Simulation summary

Within Boltzmann equation in r2SCAN, BeAlAsTe (R3m) (temperature: 300) is found to have a directionally averaged lattice contribution to the thermal conductivity at 300 K (DFT, r2SCAN) of 55.4 W/(m·K), a smallest principal value of the lattice thermal conductivity tensor at 300 K from the Boltzmann transport equation with r²SCAN of 45.46 W/(m·K), a lattice thermal conductivity anisotropy ratio κ$_{max}$/κ$_{min}$ at 300 K (BTE, r2SCAN) of 1.33, a mean ratio of phonon line width to phonon frequency at 300 K (DFT-BTE, r2SCAN) of 0.32 % and a fractional contribution of intermode tunnelling to κ$_{ph}$ at T = 300 K from the phonon Boltzmann equation in r2SCAN of 0.14 %.
Within r2SCANh, TaVO4 (Cmmm) is found to have a formation energy of -3.00 eV/atom.
Within HSE06 hybrid DFT, HfWRe$_2$N$_6$ (Amm2) (temperature: 300) is found to have a relative weight of the four-phonon channel in the scattering of phonons that carry heat, from HSE06-based Boltzmann transport at 300 K of 1.4 % and a phonon mean free path at which the normalized cumulative κ$_L$ reaches 0.5 (BTE with HSE06, T = 300 K) of 104.5 nm.
Within r2SCAN meta-GGA, AlOF (P$\bar{6}$m2) (temperature: 300) is found to have a maximum directional lattice thermal conductivity at 300 K from the Boltzmann transport equation with r2SCAN of 74.79 W/(m·K), a κ$_L$ (avg., isotopically pure, 300 K, r2SCAN-BTE) of 55.50 W/(m·K), a r2SCAN BTE 4ph share of heat-carrying phonon scattering at T = 300 K of 6.5 %, a phonon mean-free-path at a normalised accumulated thermal conductivity of 0.5 at 300 K (Peierls–Boltzmann equation, r²SCAN) of 32.7 nm, a lattice thermal conductivity κ$_a$ at 300 K from r2SCAN BTE calculations of 45.81 W/(m·K) and a lattice contribution to the thermal conductivity along b at 300 K (Boltzmann transport, r2SCAN meta-GGA) of 45.81 W/(m·K).